DFT results

compound; symmetry; case; functional; calculated smallest direct gap [eV]; measured
CuInO2; P63/mmc, no. 194; at the lattice parameters of CuGaO2; HSE03; 3.170; -
GeSiS4; I-4; -; HSE06@PBE; 3.728; -
SrLaGaO4; I4mm; -1.5% biaxial strain in the (110) plane; HSE06@PBE; 5.390; -
BiSbSe2Te; -; nanosheet; HSE06@PBE; 1.686; -
β-CuBr; -; -; GFN1-xTB (tight binding); 2.211; CuBr (F-43m): band gap = 2.94 eV (298 K)
AgBiCl4; -; nanosheet; HSE06@PBE; 3.143; -
BaPbTi2O6; P4/mmm, no. 123; -0.75% isotropic strain within the (001) plane; PBE; 1.984; -
Ga4TeSSe2; -; sheet; PBE+D3(BJ); 1.613; -